First-principles data

| Formula | Symmetry | Case | Method | Remark | Magnetic moment per atom [μB/atom] | expt. |
|---|---|---|---|---|---|---|
| iron digermanide (FeGe$_2$) | Fmmm, orthorhombic | +2% biaxial strain in the (110) plane | DFT (PBE) | - | 0.00 | - |
| Co$_3$PO$_7$ | R3m, rhombohedral | on the lattice of Fe3PO7 | DFT (PBE) | doubtful | 0.93 | - |
| Ni3Fe | I4/mmm | -0.75% uniaxial strain along [110] | DFT (PBE) | - | 1.14 | unstrained Fe0.25Ni0.75 (Pm-3m): saturation moment per atom 1.22 μB (single crystal, 300 K, atomically ordered, volume magnetization) |
| BaAuFeAs$_2$ | F222, orthorhombic | - | DFT (PBE) | - | 0.00 | - |